Calculated properties

| Formula | Symmetry | Functional | Modulus of rigidity (G) [GPa] | Modulus of elasticity in tension [GPa] |
|---|---|---|---|---|
| TiNb4C4 | I4/m | DFT-r2SCAN | 152 | 375 |